First-principles data

Q: What does LAK give for TiPtRu₂ in No. 123?
A: The ΔH_f is -0.53 eV atom⁻¹.

Q: What does r2SCAN-L give for Ba₂HfS₂Te₂ in No. 139 (remark: doubtful: it includes the strain energy of another functional's geometry)?
A: The ΔH_f is -1.97 eV atom⁻¹.

Q: What does DFT-LDA give for GaAl₂PAs₂ in No. 119 (remark: doubtful: it includes the strain energy of another functional's geometry)?
A: The ΔH_f is -0.47 eV atom⁻¹.

Task: estimate the HSE result for NiCo2Sn2 in P3m1.
Answer: ΔH_f 0.26 eV atom⁻¹